Computed values

Calculations on neutral antisite In on the Tl sublattice (InTl) in RbTlIn$_2$I$_4$ in P2/m, No. 10 (supercell of 32 atoms) with HSE06 hybrid DFT yield a calculated widest gap near the Fermi level of 2.505 eV and a calculated gap between filled and empty levels of 2.505 eV.